r²SCAN predicts that a neutral N vacancy in In5N2P2Sb (I-4m2) (30-atom cell) has a mean outward shift of the defect site's first shell of neighbours of -0.064 Å and a largest shift of a host atom of 0.368 Å. HSE06+D3 gives a neutral I antisite on the Br site (I(Br)) in AlBrI2 (Cm, #8) (36-site supercell) a mean outward shift of the defect site's first shell of neighbours of 0.034 Å and a largest shift of a host atom of 0.059 Å.